Task: estimate the r²SCAN with independent particles and HSE06's gap, at 589 nm result for triclinic potassium niobium molybdenum oxide KNbMoO₆ [No. 1].
Answer: refractive-index anisotropy Δn at 589 nm (when below the direct energy gap) 0.168 and refractive index n at 589 nm (below the direct band gap) 2.31